DFT results

r2SCAN+rVV10 predicts that In2NiTe4 (P-3m1) has a total magnetic moment per atom of 0.00 Bohr magnetons per atom.
r²SCAN predicts that Be3W2Si (P6_3/mmc) has a total magnetic moment per atom of 0.00 Bohr magnetons per atom.
r²SCAN predicts that LaAu3C3 (P2/m) has a total magnetic moment per atom of 0.00 Bohr magnetons per atom.
r²SCAN predicts that Sr5C2Te (Imm2) has a total magnetic moment per atom of 0.00 Bohr magnetons per atom.
r2SCAN+rVV10 gives VCu3S3 (P4_2/mnm) a total magnetic moment per atom of 0.00 Bohr magnetons per atom.
r2SCAN+U gives Hf2GeO6 (P2_12_12_1) a total magnetic moment per atom of 0.00 Bohr magnetons per atom.
r²SCAN predicts that HfSc2N (R-3m) (remark: the magnetic order is undecided) has a total magnetic moment per atom of 0.12 Bohr magnetons per atom.
r2SCAN+U gives Cu2B2O5 (P-1) a total magnetic moment per atom of 0.00 Bohr magnetons per atom.